DFT results

short-circuited Pt/PbTiO₃/Pt heterostructure (tetragonal P4mm film, all layers (001)-oriented), 17 cation planes thick, ending in TiO2, fcc Pt strained to fit the film, abrupt single-domain model, with Sn in place of all the outermost cations at its top interface, polarized away from the top interface, planes counted from the interface that the polarization points away from | r2SCAN+rVV10 (remark: not checked against measurements) | out-of-plane polar off-centering of cations relative to anions in cation plane 1: 0.53 Å | out-of-plane polar off-centering of cations relative to anions in cation plane 2: 0.48 Å | out-of-plane polar off-centering of cations relative to anions in cation plane 3: 0.32 Å | out-of-plane polar off-centering of cations relative to anions in cation plane 4: 0.47 Å | out-of-plane polar off-centering of cations relative to anions in cation plane 5: 0.34 Å | out-of-plane polar off-centering of cations relative to anions in cation plane 6: 0.46 Å
the reaction chd* → cyclo[CH2CHCHCHCHCH]* + H* on Ru(0001) precovered with 9.8 O per nm², 1.02 nm² cell, chd: 1,3-cyclohexadiene | rev-vdW-DF2 (remark: this method missed its lab check on clean surfaces' barriers; any barrier to entering the layer is left out) | transition-state energy referenced to the vapor-phase reactant: -1.16 eV
gaseous Hf(SiH3)(OMe)2, name: dimethoxo(silyl)hafnium | ωB97M-V//ωB97X-D3(BJ) (remark: not checked against measurements) | IE_ad: 6.05 eV
aqueous reaction of H₂O₂ with GeH(GeH₃)₂-GeH₃ (a model cluster for germanium) that oxidizes the Ge–Ge bond, one-step oxidation, [etchant] = 1 M, 3 extra explicit H2O | ωB97M-V/C-PCM//B3LYP-D4 (remark: this method missed its lab check) | ΔG of the reactant complex vs. separated reactants (25 °C): 40.8 kJ mol⁻¹ | Gibbs energy ΔG of the post-reactive complex relative to the reactants at infinite separation (25 °C): -303.6 kJ mol⁻¹
3C-SiC (space group F-43m) with 0.926% of the Si atoms replaced by P (4.5×10²⁰ cm⁻³), periodically repeated neutral dopants, lattice constants fixed at the undoped r2SCAN values, no SOC | r2SCAN (remark: the same calculation in HSE06 missed its lab check) | computed electron-induced band gap change in the pristine host (jellium model, equal carrier density): -0.004 eV | optical mass of the pristine host at the same free-electron density with compensating jellium: 0.326 m₀ | unscreened plasma frequency of the undoped host with the same number of electrons in a jellium background: 1.38 eV
Ir [Fm3̄m], Al-Al pair (Al on Ir's site), separated by 2.82 Å, their lattice sites by 2.72 Å, 4 host atoms adjacent to both, 108-site supercell | r2SCAN | relaxation volume change ΔV_rel on pairing: 0.2 Å³ | max. displacement of a matrix atom: 0.03 Å | net Bader charge of aluminum: 2.21 e | nearest Al–Ir separation: 2.68 Å | distance of the aluminum atom from its nominal lattice position: 0.05 Å
BaAs3 [C2/m], r2SCAN structure, axes c < b < a | r2SCAN (remark: without dispersion, so weakly bound layers or chains may lie too far apart; its Fermi surface is small, so slight doping could change this greatly; it has a gap, or nearly one, in some functional, so may be no metal) | ρλ product (constant mean free path, from the direction-averaged conductivity): 410 ×10⁻¹⁶ Ω m²
amorphous InGaZnO₄ surface with an OH density of 6.9 nm⁻², reaction OH* + aniline → NHPh* + H2O, supercell area of 1.16 nm² | r2SCAN+rVV10 (remark: not checked against measurements; one patch of a glass that a learned potential made; other bonds change too; the slab has a lower form) | reaction energy including product desorption, relative to the separated reactants: 0.25 eV | ΔE_des (gaseous product): 1.10 eV
aqueous cleavage of the Si-Si bond of SiH(OH)-SiH2 in the ring SiH(OH)(SiH2)4 (a cluster model of amorphous silicon) by water, direct reaction in pure water with 3 more waters included explicitly, no intermediate adduct | LC-ωPBE-D3(BJ)/SMD//B3LYP-D4 (remark: this method missed its lab check) | ΔG of the reactant complex vs. separated reactants (25 °C): 11.0 kJ mol⁻¹ | Gibbs energy change ΔG at 25 °C on going from the separate reactants to the first transition state (in which Si–O forms, Si–Si breaks and H is transferred): 100.3 kJ mol⁻¹ | Gibbs energy with respect to the infinitely separated reactants of the intermediate with the bond cleaved and a new group attached to the centre at 25 °C: 76.6 kJ mol⁻¹ | Gibbs free energy of TS2 (2 H transfers) relative to the separated reactants at 25 °C: 78.9 kJ mol⁻¹ | Gibbs energy ΔG of the post-reactive complex relative to the reactants at infinite separation (25 °C): -79.9 kJ mol⁻¹
polar o-phase (Pca21) HfO₂ (011) film with 8 layers of metal ions and vacuum on both sides, polarized along c, with F⁻ adsorbates on the positive surface and fluorine substituted for oxygen on the negative, each at a coverage of 1 per 37 Å² | r2SCAN+rVV10 (remark: not checked against measurements) | mean QTAIM charge of the cations in cation plane 1 from the surface at the positive end of the polarization: 2.63 e | mean QTAIM charge of the cations in cation plane 2 from the surface at the positive end of the polarization: 2.64 e | mean QTAIM charge of the cations in cation plane 3 from the surface at the positive end of the polarization: 2.66 e | mean QTAIM charge of the cations in cation plane 4 from the surface at the positive end of the polarization: 2.66 e | mean QTAIM charge of the cations in cation plane 5 from the surface at the positive end of the polarization: 2.66 e | mean QTAIM charge of the cations in cation plane 6 from the surface at the positive end of the polarization: 2.66 e
layer of atomic H on the Rh(111) surface, 14.2 H atoms per nm² | RPBE on rescaled rev-vdW-DF2 geometries (remark: the same calculation in rev-vdW-DF2 missed its lab check on pure metals) | mean adsorption energy per H atom (H taken from gaseous ½ H2, negative if exothermic): -0.34 eV
the gas-phase dissociation Hf(SH)2⁻ → Hf(SH) + SH⁻ | ωB97M-V//ωB97X-D3(BJ) (remark: not checked against measurements) | fragmentation energy at 0 K: 2.95 eV
GaP (gallium phosphide) [F4̄3m], N on P's site at the antiphase boundary on (110), after in-plane rigid-body translation from the ideal configuration, in the 0 charge state | HSE06 on r2SCAN geometries (VASP) (remark: not checked against measurements; the reference site may not be converged) | segregation energy at the site closest to the fault plane (negative = bound): 0.253 eV | E_seg at the most stable site near the fault, negative for binding: -0.217 eV
single-atom V on a suspended graphene sheet with a 4O-substituted divacancy rim, adsorption configuration, supercell of 70 atoms excluding the adatom | r2SCAN+rVV10 | electron work function at the surface on the atom's side: 3.67 eV
C₂H₄ adsorbate on the N/Ti-terminated TiN(100) facet | detailed balance with unit sticking on optB88-vdW//rev-vdW-DF2 (remark: the same calculation in rev-vdW-DF2 missed its lab check on binding energies) | log10(k_des/s⁻¹) at 200 °C: 10.6 | log10(k_des/s⁻¹) at 300 °C: 11.4 | log10(k_des/s⁻¹) at 400 °C: 11.8
h-BN [P6₃/mmc], C in an interstitial position | HSE06 (remark: a lower state may be missing; the host's gap may be too narrow; this method missed its lab check) | trap level E_t − E_v (0/-): 2.22 eV | trap depth E_c − E_t (0/-): 3.29 eV | trap level E_t − E_v (-/2-): 3.79 eV | trap depth E_c − E_t (-/2-): 1.72 eV
water interstitial (H2O or 2 OH) in amorphous In-Ga-Zn oxide of atomic ratio In:Ga:Zn = 4:1:1, at a site beside a void where it rests at charge 0 as two hydroxyls, with O bonded to In at 2.06 Å, In at 2.18 Å, and O bonded to Zn at 1.98 Å, In at 2.10 Å, Fermi level at the conduction band minimum, against water vapour | r2SCAN (remark: a learned potential made the glass; not checked against measurements, and a related check on crystals missed; without dispersion; one site in one model; includes a lasting rearrangement of the glass) | ΔE_f (charge 0): -2.03 eV
an isolated pair of neutral Fe and Cd atoms, lowest electronic state found, head-on collision, by centre-of-mass energy | scalar-relativistic LDA (remark: not checked against measurements) | internuclear separation at closest approach for E = 1 eV: 1.988 Å | internuclear separation at closest approach for E = 3 eV: 1.841 Å | internuclear separation at closest approach for E = 10 eV: 1.607 Å | internuclear separation at closest approach for E = 30 eV: 1.358 Å | internuclear separation at closest approach for E = 100 eV: 1.076 Å | internuclear separation at closest approach for E = 300 eV: 0.828 Å
isolated neutral F–Te diatomic system, lowest-energy state found, with respect to the isolated atoms | scalar-relativistic r2SCAN (remark: not checked against measurements) | interatomic potential at 0.2 Å: 8547.4 eV | interatomic potential at 0.25 Å: 5262.6 eV | interatomic potential at 0.3 Å: 3468.7 eV | interatomic potential at 0.35 Å: 2417.3 eV | interatomic potential at 0.4 Å: 1736.2 eV | interatomic potential at 0.45 Å: 1259.7 eV
RhAl(110) slab with one Ti atom substituted at the Al site 2.2 Å below its Al/Rh-terminated surface | rev-vdW-DF2 | Ti z-coordinate relative to the top atoms of the clean slab (positive towards vacuum): -2.09 Å | Ti displacement from the ideal lattice site: 0.10 Å | Ti–Rh nearest-neighbour distance: 2.47 Å | Ti–Al nearest-neighbour distance: 2.99 Å | Bader charge of the titanium atom: 1.39 e | maximum relaxation distance of any host atom: 0.05 Å
amorphous In₃GaZn₂O₈ with an amorphous HfO₂ overlayer, O vacancy with added H (charge +1; 0.4 Å into the amorphous HfO2 from the interface; nearest its centre are H at 0.0 Å, O at 1.0 Å and O at 1.8 Å) in a stack | PBEsol on HSE06 geometries (remark: atoms' shifts narrowly missed their lab check; one small model of the interface; atoms move off their sites; the passivant doesn't stay bonded at the defect) | defect-induced O 1s core-level binding-energy shift without final-state effects, for an individual atom 3.2 Å from the defect centre: 0.10 eV | defect-induced O 1s core-level binding-energy shift without final-state effects, for an individual atom 3.3 Å from the defect centre: 0.24 eV | defect-induced O 1s core-level binding-energy shift without final-state effects, for an individual atom 3.4 Å from the defect centre: 0.41 eV | defect-induced O 1s core-level binding-energy shift without final-state effects, for an individual atom 3.5 Å from the defect centre: 0.24 eV
W(110) with 3.5 F/nm² on the terrace, etch step *WF + *F → WF2(g) (the W is an adatom, and takes F from the terrace), cell area 1.13 nm² | transition-state theory on r2SCAN+rVV10 (remark: not checked against measurements; the products lie above the transition state) | log10(k/s⁻¹) for barrier crossing at 25 °C: 0.9 | log10(k/s⁻¹) for barrier crossing at 250 °C: 6.0 | log10(k/s⁻¹) for barrier crossing at 600 °C: 8.7
gas-phase dissociative electron attachment e⁻ + AlH2(OEt) → AlH2 + OEt⁻ | PBE0-D3(BJ)//ωB97X-D3(BJ) (remark: not checked against measurements) | E_th (thermochemical, 0 K): 3.16 eV
bilayer of WSSe (Se-W-S from the bottom) on WSSe (S-W-Se from the bottom) in AbA BaB stacking, stacking order: bottom → top, anions: uppercase | rev-vdW-DF2 (remark: not checked against measurements; sensitive to the choice of valence shells) | vertical separation between the closest atomic planes of neighboring layers: 3.200 Å